Task: estimate the OFR2 result for Sn7Ge2Si7 (space group No. 3).
Answer: DOS near EF (about ±0.4 eV) 0.049 states/eV per atom

Task: estimate the DFT (r2SCAN) result for a neutral gold vacancy (VAu) (next to 1 Ag, 5 Au, 3 In and 1 Sb) in Au6AgIn2Sb (space group No. 8) (calculated in a cell of 30 atoms).
Answer: DOS near EF (about ±0.4 eV) 0.309 states/eV per atom

Task: estimate the hybrid DFT (HSE06) result for a neutral copper vacancy (VCu) (site 3 of 4) in Pt2NiCu5 (space group No. 47) (calculated in a cell of 32 atoms).
Answer: DOS near EF (about ±0.4 eV) 0.371 states/eV per atom

Q: What does DFT (r2SCAN) give for Sb substituting for Ge (site 1 of 4) in LaYNi2Ge4 (space group C2) (1 in 16)?
A: The DOS near EF (about ±0.4 eV) is 0.398 states/eV per atom.

Q: What does DFT (r2SCAN) give for tungsten on a lattice site (W_V) in V (space group No. 229) (1 out of 32)?
A: The DOS near EF (about ±0.4 eV) is 1.550 states/eV per atom.

Q: What does TM give for Mg6ZnIn2 (space group No. 189)?
A: The DOS near EF (about ±0.4 eV) is 0.401 states/eV per atom.

Q: What does DFT (PBEsol) give for zinc substituting for indium (ZnIn) (site 1 of 2) in Ti12In3Sn (space group No. 47) (1 out of 6)?
A: The DOS near EF (about ±0.4 eV) is 1.376 states/eV per atom.

Q: What does rMS-RPBEl give for lead substituting for aluminum (PbAl) in TaCo2Al (space group No. 225) (1 out of 8)?
A: The DOS near EF (about ±0.4 eV) is 0.197 states/eV per atom, the spin polarization near the Fermi level is 95.90 %, the net spin magnetization integrated over the cell is 17 Bohr magnetons and the maximum atom-resolved spin moment is 1.155 Bohr magnetons.

Q: What does hybrid DFT (HSE06) give for CoRh7Al8 (space group No. 65) (middle dopant–dopant configuration)?
A: The DOS near EF (about ±0.4 eV) is 0.202 states/eV per atom.

Q: What does HSE12 give for a neutral rhodium vacancy (VRh) in Mo2RhNi (space group No. 47) (calculated in a cell of 32 atoms)?
A: The DOS near EF (about ±0.4 eV) is 0.497 states/eV per atom.

Task: estimate the hybrid DFT (HSE06) result for a neutral N vacancy (site 3 of 3) in HfZr2N3 (space group P-6m2) (48-atom cell).
Answer: DOS near EF (about ±0.4 eV) 0.222 states/eV per atom

Task: estimate the rev-vdW-DF2 result for tin substituting for palladium (SnPd) (next to 6 Al and 7 Pd) in Pd5Al3 (space group No. 55) (1 out of 20).
Answer: DOS near EF (about ±0.4 eV) 0.344 states/eV per atom